- In2ZrSe3 in P21/m, Sb_{Se} defect (3-fold site), 1 in 12: optB88-vdW energy of substitution 2.01 eV